First-principles data

LaH2Cl [R-3m], free-standing 2D crystal, 1 monolayer
functional: rVV10
ΔHf: -1.31 eV/atom

In4ZnMgO8 [R3m]
functional: SCAN+rVV10
theoretical widest band gap in the vicinity of the Fermi level: 1.727 eV
theoretical electronic gap between occupied and empty levels: 1.727 eV

TaTi2Si4Ge2 [C2]
functional: r²SCAN
density of states N(E) averaged over approximately EF ± 0.4 eV: 0.300 states/eV per atom
polycrystalline shear modulus in the Voigt-Reuss-Hill approximation: 133.6 GPa
Hill Young's modulus EH: 311.9 GPa
excess enthalpy over a mechanical mixture of C222 Ti2TaGe6 and C222 Ti2TaSi6: 16.75 meV atom⁻¹
νH: 0.167
polycrystalline longitudinal sound velocity: 7.056 km s⁻¹

Ru2OsFeTa12 [Cm]
functional: DFT-LDA
density of states N(E) averaged over approximately EF ± 0.4 eV: 0.654 states/eV per atom

IrRu2Si3(110) slab [P4/mmm], 4.2 Å slab
functional: TM
remark: doubtful
density of states N(E) averaged over approximately EF ± 0.2 eV: 0.591 states/eV per atom

RuCu2Al6 [P-3m1], (10-10) surface, 10.5 Å film
functional: optB88-vdW
theoretical energy gap: 0.00 eV

D019 WIr3 [P63/mmc], As substituting for W, 1 in 6
functional: MS2
remark: doubtful: it includes the strain energy of another functional's geometry
substitutional energy: 2.12 eV

Zn2Ge3O8 [C2/m]
functional: r²SCAN
electron effective mass m*: 0.29 m_e

Co2GaGe2 [P-3m1], neutral Ga interstitial, 30-atom cell, from the pure elements
functional: GGA-PBEsol
defect formation enthalpy ΔHf: 2.27 eV

AlCoTi(001) slab [Cmcm], 4.0 Å slab
functional: optB86b-vdW
electron work function: 4.23 eV

SnGeSSe3 [P21/m]
functional: r2SCAN+D3(BJ)-ATM
theoretical energy gap: 0.44 eV

MoTa4Se10 [Cm]
functional: rVV10
density of states N(E) averaged over approximately EF ± 0.4 eV: 0.571 states/eV per atom

SrCsCl3(100) slab [P4/mbm], 3.9 Å slab
functional: MS1
EA: 1.75 eV

SnLa3O3 [P-1], selenium-on-oxygen substitution (site 3 of 3), 1/12 substitution
functional: BEEF-vdW
remark: doubtful: it includes the strain energy of another functional's geometry
substitutional energy: 3.30 eV

HfYP2, film with its surfaces parallel to the (11-20) planes, approximately 8 Å thick, indexed in the unit cell of the ordered structure
functional: GGA-PBEsol
electron work function: 3.82 eV

Pt2Ta5Ti [P-4m2], neutral tantalum-on-titanium antisite, supercell size: 32 atoms
functional: r²SCAN
average outward relaxation of the first-neighbor shell around the defect: 0.009 angstrom
displacement d_max of the most displaced host atom: 0.028 angstrom